Simulation summary

the aqueous cleavage of the Si-C bond of SiF3-CH2SiH3 (a cluster model of SiC or SiCO) by HF, 3 further explicit waters, etchant at 1 mol/L, associative path
functional: DLPNO-CCSD(T)/CBS//B3LYP-D4 plus ωB97M-V/SMD solvation
remark: this method missed its lab check; the change with temperature is unreliable
log10 of the Eyring rate per bond in s⁻¹ (80 °C, 1 mol/L of etchant): -11.1

additional H atom in a-Mo2C, in one cell, at the most stable site, with nearby atoms Mo 1.88, Mo 2.01, Mo 2.11, Mo 2.12 Å away
functional: r²SCAN
remark: a learned potential made the glass
Bader charge of H: -0.44 e
rough partial volume of H: 1.7 Å³
largest displacement of a host atom (one of Mo): 0.05 Å

amorphous indium gallium zinc oxide with an atomic ratio of In:Ga:Zn = 4:1:1, O atom (bonded to 3 In; 3.09 Å from the defect) at an O vacancy holding two H (charge 0; as two H on metals; the missing O was bonded to 3 In and 1 Zn; nearest metals In at 2.1 Å, In at 2.1 Å, In at 2.1 Å, In at 3.3 Å and In at 3.8 Å)
functional: HSE06 on r2SCAN geometries
remark: such values missed their lab check; a learned potential made the glass; includes a lasting rearrangement of the glass
quadrupole coupling C_Q of ¹⁷O: 2.87 MHz

fluorinated m-HfO2(-111) at a coverage of 18.3 F atoms nm⁻², surface Hf atom (bonded to 5 F and 4 O; 2.1 Å below the surface's top heavy atom; one of 3 alike)
functional: r2SCAN+rVV10
remark: the surface is metastable, as it has a lower form
shortest bond length Hf-F: 1.89 Å
longest bond length Hf-F: 2.35 Å
shortest bond length Hf-O: 2.14 Å
longest bond length Hf-O: 2.57 Å

SiO2 in the amorphous state, reaction Si-O + NH3 → Si-NH2 + H-O of one molecule with one Si-O bond, at one 1.61 Å bond picked as typical, with the attacked Si bonded to 4 O, and the leaving O to 2 Si at an angle of 158° to the bond
functional: transition-state theory on r2SCAN+rVV10
remark: not checked against measurements; a learned potential made the glass; other bonds change too; no tunnelling or back reaction
log10 of the rate per bond in s⁻¹ (in equilibrium with the gas at 1 bar, 400 °C): -8.1
log10 of the rate per bond in s⁻¹ (in equilibrium with the gas at 1 bar, 900 °C): -2.4

the gas-phase dissociative ionization e⁻ + SiH2(NH2) → SiH2⁺ + NH2 + 2 e⁻
functional: ωB97M-V//ωB97X-D3(BJ)
remark: not checked against measurements
thermochemical threshold energy at 0 K: 12.40 eV

single Cd atom on suspended h-BN monolayer with a tetravacancy centred on one N whose 6 edge atoms are each terminated by one H, at the transition state for passing through
functional: r2SCAN+rVV10
deformation energy of the sheet: 0.87 eV

gas-phase dissociative ionization e⁻ + SiMe2(SMe) → SiMe2 + SMe⁺ + 2 e⁻
functional: ωB97M-V//ωB97X-D3(BJ)
remark: not checked against measurements
thermochemical threshold energy at 0 K: 11.76 eV

bare Mo(110), N atom (bonded to 2 H and C, and to Mo of the surface) of intact adsorbed BuNH2, coverage 0.89 per nm²
functional: RPBE ΔSCF on r2SCAN+rVV10 geometries
remark: its lab check passed, but had no case like this
core-level N 1s binding energy (from the Fermi level, calibrated to one measured line): 399.97 eV

CNH on Ru(10-15)
functional: optB88-vdW//rev-vdW-DF2
remark: the same calculation in rev-vdW-DF2 missed its lab check
formation energy (against CH4(g), NH3(g) and H2(g)): 0.39 eV

180° DW on (21-30) in wurtzite-type AlP, an IDB* with a kink every 2½ cells, whose step moves those kinks, at +3% biaxial strain across the polar axis
functional: GGA-PBEsol
remark: not checked against measurements
wall energy: 178.3 mJ/m²
barrier for the whole wall to move one step: 127.9 mJ/m²
change in polarization across the wall: 172.6 μC/cm²

Ru_Ni in δ-Ni2Si(100) (Ni-terminated, 0.7 Å below the surface), axes b < a < c
functional: BEEF-vdW on rescaled rev-vdW-DF2 geometries
remark: the same calculation in rev-vdW-DF2 missed its lab check on pure metals
segregation energy (from the like site 3.8 Å deep, negative if this site is favored): 0.34 eV

isolated system of one neutral lithium atom and one neutral arsenic atom, lowest electronic state found, head-on collision, by centre-of-mass energy
functional: scalar-relativistic ωB97M-V
remark: not checked against measurements
distance of closest approach (at 1 eV): 1.674 Å
distance of closest approach (at 3 eV): 1.516 Å
distance of closest approach (at 10 eV): 1.199 Å
distance of closest approach (at 30 eV): 0.913 Å
distance of closest approach (at 100 eV): 0.659 Å
distance of closest approach (at 300 eV): 0.458 Å

SiO2 on the (110) surface of Si0.75Ge0.25 constrained in plane to the silicon lattice, mean line of the regular Si atoms inside the Si0.75Ge0.25 in a stack
functional: PBEsol ΔSCF on HSE06 geometries
remark: one small model of the interface
core-level Si 2p binding energy (from the valence band maximum of Si0.75Ge0.25, calibrated to one measured line): 99.83 eV

vacancy-compensated Er-doped Pca2₁ Hf0.5Zr0.5O2, Er on 6.25% of cation sites and vacancies on 1.56% of O sites, (001) film at 0% biaxial strain, one quasi-random Hf15Zr15Er2O63 cell, single domain, axis 1 the long one and 3 along the polarization as counted from fluorite
functional: r2SCAN+rVV10
remark: not checked against measurements
elastic constant C11: 376 GPa
elastic constant C22: 387 GPa
elastic constant C33: 381 GPa
elastic constant C23: 128 GPa
elastic constant C13: 117 GPa
elastic constant C12: 151 GPa

IrI3* dissociation to IrI2* + I* on the IrAl(110) surface exposing both Al and Ir
functional: rev-vdW-DF2
remark: this method missed its lab check
activation barrier from the adsorbed reactant: 0.07 eV

the reaction Mo(NH2)Br3* → Mo(HBr)(NH)Br2* on Mo/N-terminated β-Mo2N(001)
functional: rev-vdW-DF2
remark: this method missed its lab check
activation barrier from the adsorbed reactant: 2.90 eV

Ta2C [P-3m1], Si migration by the vacancy mechanism, on Ta's site, paired with a vacancy of Ta
functional: PBEsol on r2SCAN geometries
remark: not checked against measurements; activation energies built on it missed their lab check
migration barrier (within the (001) plane): 3.43 eV
upper bound on the migration barrier (in all three dimensions): 4.96 eV
top of the highest hop in which the guest moves (above the lowest guest-vacancy pair): 3.43 eV

interstitial O at the Σ5 (310)[001] symmetric tilt grain boundary in CsCl-type RhAl, one solute atom per 0.84 nm²
functional: GGA-PBEsol
remark: not checked against measurements
Rice-Wang change in the work of separation per solute atom (negative if embrittling) (solute at its most stable site on either fracture surface): -0.95 eV

gas-phase reaction [Cu(iPr-fmd)]2 → 2 Cu(iPr-fmd), iPr-fmd: N,N'-diisopropylformamidinato
functional: r2SCAN-D4//PBE0-D3(BJ)
remark: not checked against measurements; the functionals disagree widely
dissociation enthalpy at 298 K: 506.4 kJ/mol

rutile GeO2 [P42/mnm], Ru on the Ge site (Ru_{Ge}), in its lowest form at each charge
functional: HSE06
remark: the supercell may bias an open shell's anisotropy; not checked against measurements
change in formation energy at a hydrostatic volume change of -1.5% (charge +1, Fermi level at the valence band top): 99 meV
change in formation energy at a hydrostatic volume change of +1.5% (charge +1, Fermi level at the valence band top): -95 meV
change in formation energy at -2% biaxial strain in the (001) plane (charge +1, Fermi level at the valence band top): 135 meV
change in formation energy at +2% biaxial strain in the (001) plane (charge +1, Fermi level at the valence band top): -126 meV
change in formation energy at -1% strain under uniaxial stress along [100] (charge +1, Fermi level at the valence band top): 10 meV
change in formation energy at +1% strain under uniaxial stress along [100] (charge +1, Fermi level at the valence band top): -26 meV

Al2SiO5 in the amorphous state, reaction Al-O + H2O → Al-OH + H-O of one molecule with one Al-O bond, at one 1.81 Å bond picked as typical, with the attacked Al bonded to 4 O, and the leaving O to 3 Al at angles of 110° and 115° to the bond
functional: rev-vdW-DF2 on r2SCAN+rVV10 geometries
remark: barely checked against measurements; a learned potential made the glass; other bonds change too; probably about 0.2 eV too low, to judge by coupled cluster on molecules; the search is unsure in glasses with a metal; includes the molecule's move from another atom, where it may react more easily; the attacked bond doesn't fully break
activation barrier (from the molecule's lowest state beside the bond): 1.92 eV

NH2/NH3-terminated AlN(0001), with NH2 on 3/4 and NH3 on 1/4 of the topmost Al atoms, reaction Mo(PhEt)2 → Mo(PhEt)* + PhEt (Mo(PhEt)2 = bis(ethylbenzene)molybdenum), 1.00 nm² cell
functional: optB88-vdW//r2SCAN+rVV10
remark: not checked against measurements; a structure isn't fully relaxed; the polar slab has an unscreened field
reaction energy (from the separated reactants to the separated products): 0.84 eV

sinoite (N2OSi2), B–vacancy complex (B_{Si}–V_{O}), charge -1
functional: r²SCAN
remark: the vacancy's electrons may be shared out unevenly
Bader charge of Si (one atom 3.4 Å from the defect's centre): 3.12 e
Bader charge of N (mean over 3 atoms 3.4 Å from the defect's centre): -2.30 e
Bader charge of N (one atom 3.8 Å from the defect's centre): -2.30 e
Bader charge of Si (one atom 3.9 Å from the defect's centre): 3.12 e
Bader charge of Si (one atom 4.0 Å from the defect's centre): 3.12 e
Bader charge of Si (one atom 4.7 Å from the defect's centre): 3.12 e

InGaZnO4 quenched into the amorphous state at 3 K ps⁻¹, O atom (of a hydroxyl; neighbours Zn at 2.02 Å (which has 4 O), In at 2.17 Å (5 O), In at 2.32 Å (5 O); H at 0.990 Å; 0.99 Å from the defect) at interstitial H (charge -1; as a hydroxyl; nearest metals In at 2.5 Å, Zn at 2.6 Å, In at 2.6 Å, Ga at 2.8 Å and Zn at 2.8 Å)
functional: r2SCAN ΔSCF
remark: a learned potential made the glass; it may ionize in a larger cell; metals trap two of the electrons, and in HSE06 such forms are almost never as stable as charge +1; without the cell's charged background, about 0.2 eV higher per unit of positive charge
core-level O 1s binding-energy shift (relative to its element's mean in the defect-free film): 1.72 eV

a-Ta2O5 slab with 4.7 surface OH per nm², tetrakis(dimethylamido)hafnium adsorbed on a full inhibitor layer of butanethiol (bound by BuSH + OH* → C4H9S* + H2O; 3.1 per nm²), 1.27 nm² cell, gas at 10 Pa
functional: transition-state theory on optB88-vdW//r2SCAN+rVV10
remark: not checked against measurements; one patch of a glass that a learned potential made; the slab has a lower form; with estimated vibrations
log10 of the equilibrium fractional coverage by the intact molecule, ignoring reactions (250 °C): -6.2

clean InAs(110), reaction Bi (adatom) + As (top layer) → Bi (top layer) + As (adatom) (an adatom's exchange into the top layer), 1.57 nm² cell
functional: r2SCAN+rVV10
remark: not checked against measurements
reaction energy: 0.60 eV
reaction energy (to the product, at the best site found): 0.54 eV

tetragonal Mg2Rh [I4/mmm], (100) top surface, current along [010], single crystal with fully diffuse surfaces
functional: r2SCAN + a Boltzmann size-effect model
remark: not checked against measurements; its bulk resistivity comes from a calculation that missed its lab check
thin-film resistivity at 295 K (5 nm thick): 27.7 μΩ cm
thin-film resistivity at 295 K (10 nm thick): 17.4 μΩ cm
thin-film resistivity at 295 K (20 nm thick): 12.0 μΩ cm

cubic Al [Fm-3m], in uniaxial strain normal to (110), lateral lattice held
functional: GGA-PBEsol
true tensile stress (at 1.2% tensile strain): 1.43 GPa
true tensile stress (at 3% tensile strain): 3.25 GPa
true tensile stress (at 6% tensile strain): 5.64 GPa
true tensile stress (at 9% tensile strain): 7.30 GPa
true tensile stress (at 12% tensile strain): 8.48 GPa
true tensile stress (at 15% tensile strain): 9.31 GPa

gaseous Ga(OAc)
functional: ωB97M-V//PBE0-D3(BJ)
ground-state spin multiplicity: 1

orthorhombic PtF6 [Pnma]
functional: rev-vdW-DF2
remark: open d shells are described poorly without a U; only collinear orders in a small cell were searched
net magnetic moment per formula unit: 2 μB
largest atomic moment: 0.82 μB

isolated system of one neutral iron atom and one neutral silver atom, lowest electronic state found, spin-unrestricted
functional: scalar-relativistic MP2
remark: unlike r2SCAN's
net number of unpaired spins (1.8 Å apart): 3